Simulation summary

Crystal & Space group & Method & Formation energy [eV/atom] \\
\hline
orthorhombic CaB$_2$C$_2$ & Pbcn, orthorhombic & DFT-r2SCAN & -0.38 \\
hexagonal Th$_3$RuBe$_2$Al$_3$ & P$\bar{6}$2m, hexagonal & DFT-r2SCAN & -0.38 \\
AgPbSeI & P3m1 & DFT-r2SCAN & -0.46 \\
triclinic Li$_4$WO$_5$ & P$\bar{1}$, triclinic & r2SCAN+U & -2.37 \\
cubic Zn$_7$Al & Fm$\bar{3}$m, cubic & DFT-r2SCAN & 0.03 \\
tetragonal RbRuHgAs & P4/nmm, tetragonal & DFT-PBEsol & -0.30 \\
tetragonal ReAlSi & P4/nmm, tetragonal & r2SCAN+rVV10 & -0.52 \\
Ir3DyB2 & P6/mmm, #191 & DFT-r2SCAN & -0.77 \\
Rb7Ag3W2O8 & Cm & r2SCAN+rVV10 & -1.51 \\
tetragonal CsRb$_2$OBr & P4/mmm, tetragonal & r2SCAN+rVV10 & -1.47 \\
trigonal Sc$_2$PH$_2$ & P$\bar{3}$m1, trigonal & DFT-r2SCAN & -1.09 \\
trigonal Tl$_2$ZrF$_6$ & P$\bar{3}$m1, trigonal & r2SCAN+rVV10 & -3.16 \\